When a sheet of GaS (+1.2% biaxial strain in its plane) is calculated with r2SCAN+SOC (remark: without LO-TO splitting), the maximum zone-center phonon frequency (no LO-TO splitting) is 355 cm^-1. We ran MACE-MPA-0 (machine-learned potential) on Pb2ZrTiO6 (Pmm2, orthorhombic) (remark: without LO-TO splitting) and found that its maximum zone-center phonon frequency (no LO-TO splitting) is 739 cm^-1. When Nb3WS8 (Imm2) is calculated with GFN1-xTB (tight binding) (remark: doubtful: this method may have relaxed the cell to another structure than the given one), the cell volume per atom is 16.8 Å³/atom. We ran PBEsol on β′-ZnAg (Pm-3m, cubic) and found that its K_0 is 117 GPa.